{"compound": "V2NiGa", "space_group": "P4/mmm", "method": "r²SCAN", "mean imaginary part of the interband dielectric function from 800 to 2500 nm": 29}
{"compound": "LaRhPdAu", "space_group": "Pmmm", "method": "r²SCAN", "mean imaginary part of the interband dielectric function from 800 to 2500 nm": 7.7}
{"compound": "CaPt6B4", "space_group": "P-3m1", "method": "r²SCAN", "mean imaginary part of the interband dielectric function from 800 to 2500 nm": 17}
{"compound": "Rh5Ir4Zn", "space_group": "P4/mmm", "method": "r²SCAN", "mean imaginary part of the interband dielectric function from 800 to 2500 nm": 82}
{"compound": "Ti2AlSi2", "space_group": "P4/mbm", "method": "r²SCAN", "mean imaginary part of the interband dielectric function from 800 to 2500 nm": 23}
{"compound": "Sc5TaRu6", "space_group": "Cmmm", "method": "r²SCAN", "mean imaginary part of the interband dielectric function from 800 to 2500 nm": 11}
{"compound": "MgHf2Rh4Zn", "space_group": "R-3m", "method": "r²SCAN", "mean imaginary part of the interband dielectric function from 800 to 2500 nm": 50}
{"compound": "CeSbN", "space_group": "P4/nmm", "method": "r²SCAN", "mean imaginary part of the interband dielectric function from 800 to 2500 nm": 33}
{"compound": "CaHfZrIr2", "space_group": "I-4m2", "method": "r²SCAN", "mean imaginary part of the interband dielectric function from 800 to 2500 nm": 20}
{"compound": "Y2CuSi3", "space_group": "Fmmm", "method": "r²SCAN", "mean imaginary part of the interband dielectric function from 800 to 2500 nm": 18}
{"compound": "SrRuSi", "space_group": "P4/nmm", "method": "r²SCAN", "mean imaginary part of the interband dielectric function from 800 to 2500 nm": 27}
{"compound": "CaRh2Ga2B", "space_group": "P4/mmm", "method": "r²SCAN", "mean imaginary part of the interband dielectric function from 800 to 2500 nm": 29}
{"compound": "TiNbRhIr", "space_group": "I-4m2", "method": "r²SCAN", "mean imaginary part of the interband dielectric function from 800 to 2500 nm": 27}
{"compound": "Pd4PtCu7", "space_group": "P-3m1", "method": "r²SCAN", "mean imaginary part of the interband dielectric function from 800 to 2500 nm": 37}
{"compound": "VRu4Ga3", "space_group": "I4/mmm", "method": "r²SCAN", "mean imaginary part of the interband dielectric function from 800 to 2500 nm": 20}
{"compound": "La2Ge5", "space_group": "Cmmm", "method": "r²SCAN", "mean imaginary part of the interband dielectric function from 800 to 2500 nm": 40}